Simulation summary

Formula; System; Functional; Minimum Ir–O interatomic distance in charge state +4 [angstrom]; Distance of the Ir atom from the lattice site, charge +4 [angstrom]; Minimum Ir–O interatomic distance in charge state +3 [angstrom]; Distance of the Ir atom from the lattice site, charge +3 [angstrom]; Minimum Ir–O interatomic distance in charge state +2 [angstrom]; Distance of the Ir atom from the lattice site, charge +2 [angstrom]
alpha-Ga₂O₃; substitutional iridium on the gallium site; DD-RSH-CAM; 1.82; 0.21; 1.85; 0.14; 1.85; 0.15